According to GGA-PBEsol, the (010) surface of Fe3Co (space group Cmmm) (4.0 Å film) has an avg. NN distance rNN of 2.364 Å, a geometric slab thickness excluding atomic radii of 1.952 Å and a smallest interatomic separation of 2.299 Å.
At the r²SCAN level, hexagonal SiSbAsO7 (space group No. 173) shows an enthalpy of formation of -1.7 eV per atom.
As measured, Ni3C (hexagonal, R-3c) has a formation enthalpy of 36 kJ/mol (298 K). According to LDA, rhombohedral Ni3C (remark: doubtful: it includes the strain energy of another functional's geometry) has an enthalpy of formation of 0.0 eV per atom.
At the GGA-PBEsol level, orthorhombic Ag2La (space group No. 74) shows an a of 4.790 Å, a length of lattice vector b of 7.152 Å and a c-axis length of 8.145 Å.
According to PW91, the (100) surface of Pb3Si2C (space group I-4m2) (4.1 Å film) (remark: doubtful: it includes the strain energy of another functional's geometry) has a surface energy of 0.5 J/m2.
At the HSE level, the (11-20) surface of MgZnPI (space group P3m1) (8.5 Å film) shows a calculated smallest direct gap of 2.578 eV.
At the GGA-PBEsol level, Mn substituting for Sc (site 1 of 2) in Sc2PbSnO6 (space group R3) (1 in 6) shows a substitutional energy of 5.6 eV.
According to optB88-vdW, an atomically thin sheet of monoclinic ordered MoS0.5Se1.5 (space group No. 8) (1-layer slab) has a cleaving energy of 0.4 J/m2.